Within HSE06, Mg3Te2Se (space group Immm, no. 71) is found to have a D_calc of 4.660 g cm⁻³, a mean nearest-neighbor separation of 2.828 Å, an average distance from Se to its 6 nearest neighbors of 2.802 Å and an average distance from Te to its 6 nearest neighbors of 2.941 Å.
The (100) surface of AgAl (space group P4/mmm) (7.1 Å film) was studied in PBEsol, where its workfunction equals 3.9 eV.
Ca3Hg2P4 (space group C2/m, no. 12) was studied in PET-OMAD-S (machine-learned potential), where its Voigt–Reuss–Hill shear modulus equals 31.07 GPa, its modulus of elasticity (Hill average) equals 78.70 GPa, its highest zone-center phonon frequency of the computed cell equals 401.6 1/cm, its Poisson's ratio from the Hill-averaged bulk and shear moduli equals 0.267, its polycrystalline longitudinal sound velocity equals 4.183 km/s and its aggregate shear-wave velocity V_S equals 2.360 km/s.
La2Rh3Ge(10-10) (space group P63/mmc, no. 194) (4.9 Å thick film) was studied in HISS, where its N(E) within ~0.2 eV of E_F equals 0.743 states/eV per atom.
Within PBEsol, MnFeNiGa (space group F-43m, no. 216) is found to have a cell volume per atom of 11 Å³/atom.
LaPdHg(10-10) (space group P-62m, no. 189) (6.7 Å thick film) was studied in HSE06 (remark: doubtful), where its N(E) within ~0.2 eV of E_F equals 0.575 states/eV per atom.
Cs2CaCd2S4(010) (space group C2/m, no. 12) (8.4 Å thick film) was studied in MS1, where its E_vac − E_CBM equals 2.3 eV.
CoPt2(110) (space group I41/amd, no. 141) (5.4 Å thick film) was studied in PBEsol, where its workfunction equals 5.2 eV.
ordered Cd0.5Hg0.5Te(001) (space group Pnma, no. 62) (12.0 Å thick film) was studied in HSE06, where its theoretical lowest direct band-gap energy E_dir equals 1.501 eV.
A neutral native oxygen interstitial (O_i) in double perovskite LiLa2RuO6 (cell size N_atoms = 40) was studied in vdW-DF2 (remark: not the ground state), where its total spin moment per cell equals 12 Bohr magnetons and its maximum spin magnetic moment on a single atom equals 1.903 Bohr magnetons.
Within LDA, a two-dimensional crystal of 1T-SnSSe (thickness 1 layer) is found to have a hole effective mass m_h* harmonically averaged over directions of 0.954 m₀.
Within PBEsol, a (110) film of CV2 (about 7 Å thick, with Mo for the outermost V) is found to have a mean nearest-neighbor separation of 1.964 Å, a thickness d from the bottommost to the topmost atom of 5.969 Å and a distance from a substituent to the closest unsubstituted atom of the slab of 1.948 Å.
A substitutional niobium impurity at the hafnium site (Nb_Hf) (site 1 of 3) in Hf5Rh4Zn (space group P4/mmm, no. 123) (1 of 20 replaced) was studied in r2SCAN+D3(BJ)+SOC, where its N(E) within ~0.4 eV of E_F equals 0.711 states/eV per atom.
Within LDA, AgBi2F8(110) (space group C2/m, no. 12) (7.0 Å thick film) is found to have a N(E) within ~0.2 eV of E_F of 0.423 states/eV per atom.
Within rMS-RPBEl, a substitutional tungsten impurity at the scandium site (W_Sc) in ScZn2 (space group P-62m, no. 189) (1 of 9 replaced) (remark: doubtful: it includes the strain energy of another functional's geometry) is found to have a substitution energy of 2.7 eV.
The neutral tellurium vacancy (V_Te) (next to 3 Sb) in a sheet of ScSbSe2Te (cell size N_atoms = 30) was studied in MVS (remark: doubtful), where its ionisation energy equals 5.1 eV.
Y9Zn2Ga (space group Cmmm, no. 65) was studied in PET-MAD-S 1.6 (machine-learned potential), where its formation energy from the elements equals -0.2 eV/atom.
Within PET-OMat-S (machine-learned potential), the (100) surface of Ni2CuIn (space group I-4m2) (7.5 Å film) is found to have a surface energy per unit area of 1.5 J/m2.
Neutral hydrogen in an interstitial position (H_i) in AgHg2InSe4 (space group I-42m, no. 121) (32-site supercell, all Δμ = 0 relative to the elemental phases) was studied in PBEsol, where its ΔE_f equals 1.0 eV.
Within HSE06, Fe2MnGeN(100) (space group I4/mcm, no. 140) (5.1 Å thick film) (remark: not the ground state; doubtful) is found to have a workfunction of 3.6 eV.
Within HSE06+D3(BJ), a two-dimensional crystal of Ta7Se12 (space group C2/m, no. 12) (thickness 1 layer) is found to have a workfunction of 5.6 eV.
Within HSEsol, Hf5ZrC4N2 (space group P3m1, no. 156) is found to have a N(E) within ~0.4 eV of E_F of 0.137 states/eV per atom.
Sc4IrBi2(100) (space group I4/mcm, no. 140) (11.0 Å thick film) was studied in r2SCAN, where its N(E) within ~0.2 eV of E_F equals 0.607 states/eV per atom.
Y10FeNiTe8 (space group P4/m, no. 83) was studied in PBEsol+DMFT, where its theoretical band-gap energy equals 0.0 eV.